DFT results

rhombohedral BaSr7MnTi7O24 (R3m, #160) / DFT-r2SCAN / mass density: 5.31 g/cm^3 / energy above the convex hull of competing phases: 8 meV atom⁻¹ / cohesive energy per atom: 6.31 eV per atom
Pb2TeSe (R-3m) / r2SCAN+rVV10 / volume: 31 Å³ per atom
cavoite (CaV3O7) / r2SCAN+U (remark: the magnetic order is undecided) / net spin moment: 0.0 μB per atom
gadolinium titanate pyrochlore / DFT-r2SCAN / largest altermagnetic band splitting: 0.18 eV / average altermagnetic (AM) splitting of opposite-spin bands: 0.029 eV / energy of the lowest non-altermagnetic order relative to the lowest altermagnetic order: -0.1 meV per magnetic atom
TiNiB3 (Cmcm) / DFT-r2SCAN / formation energy per atom: -0.7 eV per atom
tetragonal Ce2Rh4Pt2B (cerium rhodium platinum boride) (I4/mmm, #139), (101) slab / DFT-r2SCAN / surface energy per unit area: 1.8 J m-2
diamond cubic Si (Fd-3m), (211) surface / DFT-r2SCAN / surface energy per unit area: 1.7 J m-2; vs experimental value: Si (Fd-3m): surface energy = 1.24 J/m²
orthorhombic GaSiAs (Imm2, #44) / r2SCAN+rVV10 / bulk modulus: 80 GPa
monoclinic LiSi2O4(OH) (C2/m, #12) / DFT-r2SCAN / volume: 11 Å³ per atom
monoclinic potassium trifluorochromate(II) / r2SCAN+U / mass density: 3.38 g/cm^3 / energy above the convex hull of competing phases: 43 meV atom⁻¹
Ag2CdSiTe3Se (P1) / G0W0 from r2SCAN / minimum direct band gap E_g (G0W0 on r2SCAN): 1.64 eV / difference between the direct and fundamental band gaps (G0W0 from r2SCAN): 0.00 eV
rhombohedral Sr2NBr (strontium nitride bromide) (R-3m, #166) / DFT-r2SCAN / calculated band-gap energy: 2.3 eV